DFT results

[HSE06 ΔSCF on r2SCAN+rVV10 geometries] surface-hydroxylated anatase TiO2(001) (4.7 OH_t/nm²), surface Ti atom (bonded to 5 O, and to N of the adsorbate; 1.5 Å below the adsorbate-free surface's top heavy atom) beside intact adsorbed pyridine, adsorbed at an areal density of 0.78/nm² (remark: the real surface's full reconstruction is left out; less sure for a transition metal in a compound): Ti 2p3/2 BE shift from the substrate signal = -0.14 eV
[r2SCAN ΔSCF on r2SCAN+rVV10 geometries] (111)-oriented TiN with one NH on every N site of the next growth layer, Ti atom (in Cl2Ti; bonded to 2 Cl, and to 3 N of the surface) of the adsorbed product of the step N-TiCl3* + H → N-TiCl2* + HCl (earlier: TiCl4 binds at N-H and loses Cl as HCl), adsorbed at an areal density of 1.08/nm² (remark: its lab check passed, but had no case like this; an idealized termination; the product may have lower forms; less sure for a transition metal in a compound): Ti 2p3/2 BE shift from the substrate signal = 0.68 eV, initial-state part of BE(Ti 2p3/2) − BE(substrate Ti 2p3/2) = 0.51 eV, final-state term of ΔEB(Ti 2p3/2) relative to the substrate peak = 0.17 eV